Computed values

monoclinic HfZrSe$_3$S$_3$ (Pm)
functional: r2SCAN+rVV10
E$_f$: -1.33 eV per atom

orthorhombic ReOs (Pnma)
functional: r2SCAN
E$_f$: -0.10 eV per atom

monoclinic Li$_8$Zr$_5$S$_{14}$ (C2/m)
functional: r2SCAN
E$_f$: -1.72 eV per atom

DyHgSn (P-62m)
functional: r2SCAN
E$_f$: -0.48 eV per atom

KSr(CO3)F (P-6m2)
functional: r2SCAN
E$_f$: -2.60 eV per atom

cubic VPtAl (F-43m)
functional: PBEsol
E$_f$: -0.51 eV per atom

Li2BaPb (F-43m)
functional: r2SCAN
E$_f$: -0.36 eV per atom

rhombohedral Be$_2$Ti$_3$N$_4$ (R-3m)
functional: PBE
E$_f$: -1.23 eV per atom

orthorhombic Te$_2$SO$_7$ (Pmn2$_1$)
functional: r2SCAN+rVV10
E$_f$: -1.27 eV per atom

post-perovskite Al$_2$O$_3$
functional: r2SCAN
E$_f$: -3.02 eV per atom
experimental value: Al2O3 (α (corundum), R-3c): formation enthalpy = -1669.8 kJ/mol (298 K)

tetragonal K$_2$CdGe$_2$F$_{12}$ (I-4)
functional: r2SCAN
E$_f$: -2.76 eV per atom

tetragonal K$_2$GeCl$_6$ (I4/m)
functional: r2SCAN+rVV10
E$_f$: -1.67 eV per atom

rhombohedral NaPrNi$_2$O$_6$ (R32)
functional: r2SCAN
E$_f$: -1.65 eV per atom

orthorhombic Li$_2$CuSiP (Amm2)
functional: r2SCAN
E$_f$: -0.24 eV per atom

orthorhombic HgBrF (Pmmn)
functional: r2SCAN+D4
E$_f$: -1.08 eV per atom

tetragonal NdOBr (P4/nmm)
functional: r2SCAN+rVV10
E$_f$: -3.21 eV per atom

rhombohedral Li$_3$PCl$_6$ (R3)
functional: r2SCAN+rVV10
E$_f$: -1.52 eV per atom

tetragonal Ag$_2$HgTiS$_4$ (I-4)
functional: r2SCAN+rVV10
E$_f$: -0.62 eV per atom

Na4LiIO6 (C2/m)
functional: r2SCAN
E$_f$: -1.50 eV per atom

triclinic PdSe$_2$Br$_6$ (P-1)
functional: r2SCAN+rVV10
E$_f$: -0.23 eV per atom

rhombohedral Th$_2$S (R-3m)
functional: r2SCAN
E$_f$: -1.14 eV per atom

tetragonal SrRh$_2$Sb$_2$ (I4/mmm)
functional: r2SCAN
E$_f$: -0.74 eV per atom

monoclinic RbNaSnO$_3$ (C2/c)
functional: r2SCAN+rVV10
E$_f$: -1.86 eV per atom

orthorhombic PtGeSe (Pca2$_1$)
functional: r2SCAN+rVV10
E$_f$: -0.62 eV per atom